Relaxed structures from a DFT study of interstitial Ge at the 30° Shockley partial in Si (Fd-3m)

They can include metastable forms and reference structures, such as a clean host or a free molecule. Learned potentials proposed many of the starting structures, and made any amorphous part.

The defect in the perfect supercell (GeSi576, charge -2, net moment 1.2 μB), relaxed in r2SCAN:
577
Lattice="20.0042 -18.8602 0 20.0042 18.8602 0 0 0 15.3993" pbc="T T T"
Si 20.006 -16.501 0.001
Si 22.228 -15.717 -0.001
Si 15.56 -13.356 0.001
Si 17.784 -12.572 -0.001
Si 11.113 -10.212 0.001
Si 13.336 -9.429 0
Si 13.335 -7.072 -0.001
Si 8.889 -6.286 0.001
Si 28.909 -6.265 0.005
Si 8.889 -3.929 0
Si 35.57 -3.92 0.015
Si 4.442 -3.144 0.003
Si 11.112 -3.145 -0.001
Si 31.108 -3.108 0.029
Si 4.443 -0.787 0.001
Si 31.111 -0.757 0.006
Si 37.786 -0.781 0.002
Si 0 0.002 0.003
Si 6.666 -0.003 0
Si 33.34 0.009 0.003
Si 13.335 2.353 -0.002
Si 20.004 2.354 0
Si 26.672 2.363 -0.001
Si 33.34 2.365 0.002
Si 15.562 3.13 0.001
Si 22.226 3.142 -0.001
Si 35.564 3.148 0.002
Si 28.892 3.157 0.002
Si 15.562 5.484 0.007
Si 22.226 5.5 0.002
Si 28.892 5.512 0.002
Si 11.116 6.281 0.007
Si 17.781 6.28 0.006
Si 24.448 6.289 0.002
Si 31.117 6.291 0.001
Si 11.14 8.638 0.011
Si 17.782 8.639 0.011
Si 24.448 8.646 0.004
Si 20.003 9.427 0.008
Si 26.67 9.434 0.002
Si 20.005 11.785 0.01
Si 26.67 11.791 0.002
Si 15.617 12.585 0.035
Si 22.226 12.573 0.006
Si 22.224 14.93 0.005
Si 17.786 15.72 0.01
Si 13.402 9.344 0.113
Si 13.471 11.706 0.218
Si 18.893 -15.716 1.926
Si 18.895 -13.359 1.924
Si 25.564 -13.36 1.921
Si 14.448 -12.571 1.925
Si 21.117 -12.574 1.922
Si 14.448 -10.214 1.924
Si 21.118 -10.217 1.921
Si 27.789 -10.216 1.915
Si 10.001 -9.427 1.926
Si 16.671 -9.431 1.922
Si 23.34 -9.431 1.918
Si 10 -7.071 1.925
Si 16.67 -7.074 1.921
Si 23.344 -7.073 1.913
Si 30.017 -7.08 1.918
Si 12.223 -6.287 1.923
Si 18.893 -6.291 1.918
Si 25.57 -6.289 1.905
Si 5.554 -3.928 1.927
Si 12.223 -3.93 1.923
Si 18.895 -3.935 1.919
Si 25.566 -3.93 1.916
Si 32.234 -3.918 1.933
Si 7.777 -3.144 1.926
Si 14.447 -3.147 1.922
Si 21.117 -3.147 1.918
Si 27.787 -3.136 1.92
Si 34.455 -3.138 1.935
Si 1.111 -0.786 1.928
Si 7.778 -0.788 1.925
Si 14.447 -0.791 1.922
Si 21.117 -0.789 1.921
Si 27.783 -0.778 1.922
Si 34.451 -0.781 1.927
Si 3.333 0 1.926
Si 10.001 -0.004 1.924
Si 16.672 -0.011 1.923
Si 23.339 -0.001 1.92
Si 30.001 0.022 1.927
Si 36.674 0.002 1.928
Si 16.673 2.344 1.927
Si 3.335 2.357 1.924
Si 10.001 2.352 1.923
Si 23.338 2.357 1.924
Si 30.001 2.375 1.929
Si 36.675 2.36 1.927
Si 5.558 3.143 1.923
Si 12.225 3.132 1.927
Si 18.893 3.138 1.926
Si 25.56 3.147 1.924
Si 32.228 3.15 1.926
Si 12.229 5.486 1.93
Si 18.894 5.496 1.93
Si 25.56 5.504 1.927
Si 32.229 5.506 1.926
Si 7.782 6.286 1.919
Si 21.115 6.285 1.929
Si 27.78 6.295 1.927
Si 21.117 8.643 1.932
Si 27.782 8.651 1.927
Si 10.011 9.42 1.921
Si 16.686 9.416 1.948
Si 23.338 9.431 1.93
Si 23.339 11.789 1.931
Si 18.915 12.568 1.948
Si 25.559 12.576 1.928
Si 18.897 14.928 1.934
Si 21.117 15.716 1.932
Si 32.228 -6.273 1.968
Si 14.469 6.219 1.961
Si 14.495 8.553 2.006
Si 16.702 11.78 1.956
Si 22.227 -15.717 3.849
Si 15.559 -13.358 3.85
Si 22.229 -13.36 3.847
Si 17.782 -12.574 3.849
Si 24.452 -12.574 3.846
Si 17.782 -10.216 3.847
Si 24.453 -10.216 3.843
Si 13.335 -9.429 3.849
Si 20.005 -9.432 3.845
Si 26.677 -9.431 3.841
Si 13.334 -7.073 3.848
Si 20.006 -7.075 3.842
Si 26.676 -7.073 3.835
Si 15.556 -6.289 3.845
Si 22.229 -6.289 3.838
Si 28.899 -6.287 3.839
Si 15.558 -3.933 3.846
Si 22.229 -3.931 3.843
Si 28.897 -3.928 3.844
Si 17.782 -3.152 3.844
Si 11.112 -3.146 3.849
Si 24.452 -3.145 3.841
Si 11.113 -0.79 3.849
Si 17.784 -0.797 3.845
Si 24.45 -0.786 3.844
Si 31.113 -0.777 3.846
Si 6.668 0 3.85
Si 13.337 -0.009 3.85
Si 20.004 -0.005 3.846
Si 26.671 0.004 3.846
Si 6.669 2.357 3.848
Si 20.005 2.353 3.85
Si 26.67 2.363 3.849
Si 8.892 3.142 3.848
Si 22.226 3.142 3.849
Si 8.893 5.5 3.846
Si 20.005 -16.503 3.85
Si 11.112 -10.212 3.85
Si 8.889 -6.285 3.851
Si 8.889 -3.929 3.851
Si 35.563 -3.931 3.858
Si 4.446 -3.142 3.854
Si 31.118 -3.136 3.853
Si 4.445 -0.785 3.851
Si 37.785 -0.786 3.853
Si -0.001 -0.001 3.853
Si 33.338 0.004 3.852
Si 13.338 2.346 3.852
Si 33.339 2.361 3.851
Si 15.569 3.108 3.864
Si 35.562 3.145 3.851
Si 28.89 3.158 3.851
Si 15.575 5.455 3.878
Si 22.227 5.5 3.853
Si 28.891 5.513 3.852
Si 11.117 6.281 3.851
Si 17.787 6.276 3.86
Si 24.448 6.29 3.851
Si 31.116 6.292 3.85
Si 11.118 8.64 3.851
Si 17.795 8.637 3.869
Si 24.45 8.647 3.854
Si 13.344 9.416 3.869
Si 20.014 9.426 3.864
Si 26.67 9.438 3.851
Si 13.34 11.781 3.866
Si 20.021 11.784 3.869
Si 26.67 11.793 3.853
Si 15.562 12.57 3.862
Si 22.237 12.574 3.862
Si 22.229 14.931 3.857
Si 17.782 15.715 3.857
Si 18.892 -15.718 5.775
Si 18.894 -13.36 5.774
Si 25.563 -13.36 5.772
Si 14.447 -12.572 5.774
Si 21.116 -12.575 5.772
Si 14.447 -10.215 5.773
Si 21.117 -10.217 5.769
Si 27.786 -10.216 5.769
Si 10.001 -9.426 5.775
Si 16.669 -9.431 5.771
Si 23.339 -9.431 5.767
Si 10.001 -7.07 5.776
Si 16.666 -7.075 5.768
Si 23.337 -7.073 5.764
Si 30.006 -7.072 5.767
Si 12.224 -6.287 5.774
Si 18.888 -6.291 5.764
Si 25.56 -6.288 5.76
Si 32.23 -6.29 5.769
Si 5.556 -3.927 5.779
Si 12.224 -3.932 5.774
Si 18.892 -3.935 5.769
Si 25.562 -3.929 5.766
Si 32.225 -3.93 5.775
Si 7.779 -3.143 5.776
Si 14.448 -3.15 5.772
Si 21.114 -3.147 5.767
Si 27.786 -3.143 5.77
Si 34.448 -3.145 5.78
Si 1.11 -0.786 5.778
Si 7.779 -0.786 5.775
Si 14.449 -0.795 5.774
Si 21.115 -0.789 5.77
Si 27.782 -0.783 5.77
Si 34.449 -0.786 5.777
Si 3.333 0 5.776
Si 10.002 -0.002 5.774
Si 16.677 -0.023 5.775
Si 23.336 0 5.769
Si 30.002 0.012 5.768
Si 36.672 -0.001 5.777
Si 16.681 2.327 5.781
Si 3.334 2.357 5.774
Si 10.002 2.355 5.773
Si 23.337 2.358 5.773
Si 30.002 2.369 5.772
Si 36.673 2.357 5.776
Si 5.557 3.143 5.773
Si 12.226 3.137 5.774
Si 18.896 3.135 5.777
Si 25.557 3.149 5.772
Si 32.227 3.149 5.775
Si 12.227 5.494 5.776
Si 18.897 5.494 5.783
Si 25.559 5.507 5.776
Si 32.228 5.505 5.775
Si 7.782 6.286 5.772
Si 14.452 6.273 5.781
Si 21.118 6.283 5.781
Si 27.778 6.303 5.772
Si 14.448 8.633 5.793
Si 21.123 8.641 5.786
Si 27.78 8.656 5.775
Si 10.006 9.428 5.773
Si 16.67 9.426 5.786
Si 23.343 9.431 5.782
Si 16.671 11.785 5.789
Si 23.343 11.788 5.787
Si 18.894 12.571 5.785
Si 25.563 12.576 5.782
Si 18.892 14.929 5.783
Si 21.114 15.716 5.78
Si 20.004 -16.504 7.7
Si 22.226 -15.718 7.699
Si 15.559 -13.358 7.699
Si 22.228 -13.36 7.697
Si 17.781 -12.574 7.698
Si 24.451 -12.574 7.696
Si 11.113 -10.211 7.7
Si 17.781 -10.217 7.696
Si 24.45 -10.216 7.693
Si 13.336 -9.428 7.699
Si 20.003 -9.433 7.693
Si 26.672 -9.43 7.693
Si 13.336 -7.072 7.698
Si 19.996 -7.076 7.688
Si 26.666 -7.071 7.686
Si 8.891 -6.286 7.702
Si 15.559 -6.29 7.696
Si 22.213 -6.289 7.683
Si 28.889 -6.288 7.688
Si 8.89 -3.929 7.701
Si 15.56 -3.934 7.697
Si 22.225 -3.931 7.69
Si 28.895 -3.926 7.697
Si 35.556 -3.932 7.707
Si 17.784 -3.154 7.697
Si 4.443 -3.143 7.703
Si 11.113 -3.146 7.699
Si 24.447 -3.143 7.69
Si 31.117 -3.131 7.697
Si 4.444 -0.786 7.701
Si 11.113 -0.789 7.698
Si 17.786 -0.799 7.701
Si 24.447 -0.785 7.692
Si 31.111 -0.773 7.691
Si 37.782 -0.787 7.704
Si 6.667 -0.001 7.7
Si 13.337 -0.007 7.697
Si 20.006 -0.006 7.697
Si 26.667 0.008 7.691
Si 33.336 0.005 7.7
Si 13.338 2.349 7.699
Si 6.668 2.356 7.698
Si 20.006 2.352 7.702
Si 26.669 2.366 7.695
Si 33.338 2.362 7.699
Si 8.891 3.142 7.698
Si 15.565 3.122 7.695
Si 22.227 3.141 7.701
Si 35.562 3.145 7.7
Si 28.885 3.171 7.686
Si 8.892 5.499 7.698
Si 15.565 5.475 7.698
Si 22.228 5.499 7.705
Si 28.889 5.521 7.693
Si 11.116 6.283 7.7
Si 17.781 6.281 7.704
Si 24.449 6.289 7.703
Si 31.116 6.294 7.699
Si 11.117 8.641 7.699
Si 17.782 8.641 7.71
Si 24.451 8.646 7.707
Si 13.34 9.422 7.708
Si 20.004 9.427 7.707
Si 26.672 9.435 7.704
Si 13.327 11.781 7.678
Si 19.999 11.786 7.712
Si 26.673 11.791 7.706
Si 15.547 12.569 7.706
Si 22.223 12.573 7.708
Si 22.224 14.931 7.706
Si 17.775 15.714 7.706
Si 20.001 18.859 7.702
Si 18.892 -15.717 9.625
Si 18.893 -13.359 9.623
Si 25.561 -13.362 9.621
Si 14.449 -12.569 9.624
Si 21.116 -12.575 9.622
Si 14.449 -10.213 9.623
Si 21.115 -10.218 9.618
Si 27.78 -10.217 9.621
Si 10.002 -9.427 9.626
Si 16.672 -9.43 9.622
Si 23.335 -9.432 9.617
Si 10.002 -7.071 9.626
Si 16.671 -7.074 9.621
Si 23.319 -7.073 9.604
Si 29.994 -7.08 9.607
Si 12.225 -6.287 9.624
Si 18.894 -6.292 9.619
Si 25.531 -6.286 9.596
Si 32.207 -6.266 9.593
Si 5.554 -3.929 9.628
Si 12.225 -3.93 9.624
Si 18.895 -3.936 9.621
Si 25.558 -3.928 9.612
Si 32.215 -3.903 9.634
Si 7.777 -3.144 9.625
Si 14.448 -3.147 9.622
Si 21.117 -3.147 9.619
Si 27.778 -3.132 9.618
Si 34.441 -3.136 9.624
Si 1.108 -0.788 9.627
Si 7.778 -0.788 9.624
Si 14.448 -0.79 9.623
Si 21.117 -0.79 9.622
Si 27.778 -0.774 9.613
Si 34.447 -0.779 9.627
Si 3.331 -0.002 9.626
Si 10.001 -0.004 9.623
Si 16.672 -0.009 9.623
Si 23.339 -0.002 9.621
Si 36.671 0.003 9.627
Si 29.985 0.054 9.589
Si 16.671 2.347 9.625
Si 3.333 2.356 9.624
Si 10.001 2.353 9.623
Si 23.339 2.356 9.624
Si 29.994 2.397 9.605
Si 36.674 2.36 9.626
Si 5.555 3.141 9.623
Si 12.225 3.136 9.622
Si 18.892 3.138 9.625
Si 25.56 3.147 9.623
Si 32.227 3.153 9.623
Si 12.226 5.492 9.625
Si 18.892 5.497 9.629
Si 25.561 5.504 9.627
Si 32.23 5.509 9.624
Si 7.779 6.285 9.623
Si 14.456 6.256 9.616
Si 21.114 6.285 9.629
Si 27.782 6.294 9.626
Si 14.453 8.602 9.616
Si 21.113 8.643 9.632
Si 27.783 8.65 9.628
Si 9.998 9.423 9.617
Si 16.661 9.421 9.631
Si 23.336 9.431 9.63
Si 16.651 11.783 9.639
Si 23.336 11.788 9.632
Si 18.878 12.569 9.636
Si 25.558 12.575 9.629
Si 18.886 14.929 9.632
Si 21.109 15.714 9.63
Si 13.371 11.762 11.448
Si 20.003 -16.503 11.55
Si 22.225 -15.719 11.549
Si 15.562 -13.352 11.549
Si 22.227 -13.362 11.546
Si 17.785 -12.57 11.548
Si 24.448 -12.577 11.546
Si 17.785 -10.214 11.547
Si 24.449 -10.219 11.54
Si 13.337 -9.429 11.549
Si 20.008 -9.431 11.545
Si 26.666 -9.433 11.542
Si 13.336 -7.072 11.549
Si 20.007 -7.074 11.544
Si 26.635 -7.075 11.508
Si 15.559 -6.289 11.547
Si 22.229 -6.288 11.541
Si 28.857 -6.266 11.505
Si 15.56 -3.932 11.547
Si 22.23 -3.931 11.543
Si 28.905 -3.903 11.538
Si 11.112 -3.145 11.549
Si 17.783 -3.149 11.546
Si 24.452 -3.145 11.541
Si 31.102 -3.028 11.527
Si 11.113 -0.788 11.548
Si 17.783 -0.793 11.547
Si 24.452 -0.786 11.545
Si 31.092 -0.692 11.507
Si 6.665 -0.003 11.549
Si 13.336 -0.004 11.548
Si 20.005 -0.004 11.546
Si 26.673 0.005 11.544
Si 33.338 0.02 11.547
Si 6.666 2.353 11.548
Si 13.335 2.353 11.549
Si 20.004 2.354 11.55
Si 26.672 2.362 11.548
Si 33.344 2.372 11.549
Si 8.889 3.139 11.547
Si 15.56 3.134 11.549
Si 22.227 3.142 11.549
Si 28.892 3.154 11.547
Si 8.89 5.495 11.547
Si 11.113 6.283 11.546
Si 11.11 8.636 11.54
Si 13.347 9.396 11.549
Si 11.114 -10.213 11.551
Si 8.889 -6.286 11.551
Si 8.889 -3.929 11.55
Si 35.555 -3.916 11.552
Si 4.441 -3.144 11.552
Si 4.442 -0.788 11.551
Si 37.784 -0.782 11.553
Si -0.003 0 11.552
Si 35.566 3.154 11.55
Si 15.558 5.489 11.552
Si 22.226 5.5 11.553
Si 28.893 5.51 11.551
Si 17.778 6.282 11.553
Si 24.448 6.289 11.552
Si 31.118 6.291 11.55
Si 17.775 8.641 11.557
Si 24.448 8.646 11.554
Si 19.998 9.427 11.557
Si 26.67 9.434 11.552
Si 19.998 11.786 11.558
Si 26.67 11.791 11.553
Si 15.562 12.591 11.575
Si 22.221 12.572 11.555
Si 22.222 14.93 11.554
Si 17.776 15.72 11.557
Si 31.612 -5.655 12.406
Si 29.896 -7.087 13.441
Si 18.898 -15.71 13.475
Si 18.898 -13.354 13.473
Si 25.554 -13.376 13.471
Si 14.449 -12.57 13.475
Si 21.12 -12.572 13.472
Si 14.449 -10.214 13.474
Si 21.121 -10.215 13.47
Si 27.77 -10.247 13.461
Si 10.002 -9.428 13.475
Si 16.672 -9.43 13.472
Si 23.344 -9.43 13.468
Si 10.001 -7.071 13.475
Si 16.671 -7.074 13.471
Si 23.343 -7.072 13.467
Si 12.224 -6.287 13.473
Si 18.894 -6.29 13.469
Si 25.565 -6.289 13.454
Si 5.554 -3.928 13.477
Si 12.224 -3.93 13.473
Si 18.895 -3.933 13.47
Si 25.566 -3.93 13.465
Si 32.226 -3.731 13.477
Si 7.777 -3.144 13.475
Si 14.447 -3.147 13.472
Si 21.118 -3.146 13.469
Si 27.785 -3.135 13.46
Si 34.48 -3.114 13.486
Si 1.107 -0.79 13.477
Si 7.778 -0.787 13.474
Si 14.447 -0.79 13.472
Si 21.117 -0.788 13.471
Si 27.786 -0.778 13.469
Si 34.459 -0.762 13.475
Si 3.328 -0.006 13.476
Si 10.001 -0.002 13.473
Si 16.672 -0.008 13.472
Si 23.34 -0.001 13.47
Si 30.003 0.023 13.47
Si 36.679 0.017 13.476
Si 3.328 2.349 13.474
Si 16.671 2.348 13.474
Si 10.002 2.355 13.472
Si 23.339 2.357 13.473
Si 30.002 2.374 13.477
Si 36.68 2.37 13.475
Si 5.548 3.131 13.472
Si 12.225 3.143 13.473
Si 18.892 3.139 13.475
Si 25.56 3.146 13.473
Si 32.229 3.15 13.475
Si 12.226 5.5 13.476
Si 18.891 5.497 13.478
Si 25.56 5.504 13.476
Si 32.23 5.506 13.475
Si 7.766 6.265 13.47
Si 14.454 6.277 13.481
Si 21.113 6.285 13.477
Si 27.782 6.294 13.476
Si 14.446 8.634 13.506
Si 21.113 8.643 13.48
Si 27.782 8.65 13.477
Si 9.999 9.405 13.476
Si 16.665 9.418 13.486
Si 23.335 9.43 13.479
Si 16.668 11.777 13.489
Si 23.335 11.788 13.479
Si 18.888 12.57 13.485
Si 25.558 12.575 13.477
Si 18.887 14.929 13.481
Si 21.109 15.713 13.479
Ge 12.33 11.179 13.651
Si 22.23 -13.359 15.397
Si 24.453 -12.574 15.395
Si 17.784 -10.215 15.397
Si 24.455 -10.214 15.394
Si 20.007 -9.432 15.395
Si 26.679 -9.435 15.385
Si 20.006 -7.075 15.394
Si 26.688 -7.074 15.377
Si 15.559 -6.289 15.396
Si 22.228 -6.289 15.391
Si 15.559 -3.932 15.396
Si 22.23 -3.931 15.393
Si 28.896 -3.912 15.39
Si 17.783 -3.149 15.395
Si 24.454 -3.145 15.39
Si 11.112 -0.788 15.397
Si 17.783 -0.793 15.396
Si 24.452 -0.786 15.394
Si 13.335 -0.004 15.397
Si 20.005 -0.004 15.396
Si 26.673 0.005 15.395
Si 6.667 2.354 15.397
Si 8.889 3.139 15.397
Si 8.891 5.495 15.395
